DFT results

We ran r2SCAN+U on Mg2O8V3 (No. 12) and found that its effective hole mass parallel to b is 3.0 m₀, its out-of-plane hole effective mass (⊥ ab) is 8.1 m₀ and its hole effective mass along the a axis is 13 m₀.

We ran r²SCAN on MgRh4Sn3Y2 (No. 115) and found that its plasma energy ħω_p is 3.93 eV, its Fermi velocity v_F (rms) is 4.63 ×10⁵ m/s, its ρλ is 15.6 ×10⁻¹⁶ Ω m², its plasma frequency along the direction where it is lowest is 3.65 eV, its largest intraband plasma frequency is 4.06 eV and its ρ × λ (best axis) is 14.1 ×10⁻¹⁶ Ω m².

We ran r²SCAN on BPd2Rh4Zr2 (No. 139) and found that its R(450 nm) is 56 %, its R(550 nm) is 53 %, its R(633 nm) is 55 % and its R(650 nm) is 57 %.

We ran r2SCAN+U on O8PuRbV2 (No. 12) and found that its unsigned on-site spin magnetic moment (Pu, w/ SOC) is 2.57 μ_B and its spin contribution to the total magnetic moment with SOC is 2.85 μB per formula unit.